DFT results

Mo3Si [Pm-3n], Na on Si's site, rich limits set by the pure elements or spontaneous vacancies, ignoring other compounds / PBEsol on r²SCAN geometries (remark: not checked against measurements) / solution energy (Mo-rich, Na from bulk Na): 3.50 eV / solution energy (Si-rich, Na from bulk Na): 4.98 eV
interstitial Rh in amorphous MgSiO3, for q = 0, averaged over cells with only the lowest-energy site of each counted / DD-PBE0 on r²SCAN geometries (remark: not checked against measurements; a learned potential made the glass; the glass settled further in some cells) / solution energy (against a free Rh atom): -1.36 eV
Au [Fm-3m], Fe on Au's site / PBEsol on r²SCAN geometries (remark: not checked against measurements) / solution energy (against bulk Fe): 0.57 eV
Ni2Si [Pnma], Ir on Ni's site, the lowest of the inequivalent sites, rich limits set by the pure elements or spontaneous vacancies, ignoring other compounds / RPBE on r²SCAN geometries (remark: not checked against measurements) / solution energy (Ni-rich, Ir from bulk Ir): 0.00 eV / solution energy (Si-rich, Ir from bulk Ir): -0.77 eV
Ta5N6 [P63/mcm], interstitial F, most stable site, F next to 6 N and 2 Ta, F taken from HF with release of H2 / r²SCAN+rVV10 on rescaled r²SCAN geometries (remark: not checked against measurements; the real crystal is probably full of vacancies, unlike this ideal one) / solution energy (without zero-point energy): 2.39 eV / solution energy (with zero-point energy from r2SCAN): 2.35 eV
cubic RhAl [Pm-3m, No. 221], Cu_Rh / RPBE on r²SCAN geometries (remark: not checked against measurements) / solution energy (against bulk Cu and bulk Rh): 1.99 eV
Ta4N5 [I4/m], Bi on N's site, the lowest of the inequivalent sites / PBEsol on r²SCAN geometries (remark: not checked against measurements) / solution energy (against bulk Bi and N2): 8.69 eV
orthorhombic RhSi [Pnma, No. 62], Hf_Si / r²SCAN (remark: not checked against measurements) / solution energy (against bulk Hf and bulk Si): 1.26 eV
TiSi2 [Cmcm], Be on Ti's site / RPBE on r²SCAN geometries (remark: not checked against measurements) / solution energy (against bulk Be and bulk Ti): 3.59 eV
TaN [P-62m], interstitial Mo / r²SCAN (remark: not checked against measurements; may not be converged with the cell's size) / solution energy (against bulk Mo): 9.65 eV
AuAl2 [Fm-3m], Pt on Al's site / optB86b-vdW on r²SCAN geometries (remark: not checked against measurements) / solution energy (against bulk Pt and bulk Al): 0.47 eV
trigonal W2C [P-31m, No. 162], Mg_W / optB86b-vdW on r²SCAN geometries (remark: not checked against measurements) / solution energy (against bulk Mg and bulk W): 0.19 eV
cubic ZrC [Fm-3m, No. 225], Os_i / PBEsol on r²SCAN geometries (remark: not checked against measurements) / solution energy (against bulk Os): 8.47 eV
an extra Ta atom in amorphous Ta4N5, relaxed from the largest voids, mean over sites / r²SCAN (remark: not checked against measurements; a learned potential made the glass; the glass settled further at some sites; an estimate, as the glass settled further at some sites) / solution energy (against bulk Ta): 0.23 eV
cubic PtAl2 [Fm-3m, No. 225], Y_Al / optB86b-vdW on r²SCAN geometries (remark: not checked against measurements; may not be converged with the cell's size) / solution energy (against bulk Y and bulk Al): 0.47 eV
interstitial Ru in amorphous GeO2, q = +2 e, Fermi level in mid-gap, arithmetic mean over the global-minimum sites of the cells / PBEsol on r²SCAN geometries (remark: not checked against measurements; a learned potential made the glass; this method may prefer other sites) / solution energy (against bulk Ru): 3.33 eV / solution energy (against a free Ru atom): -4.44 eV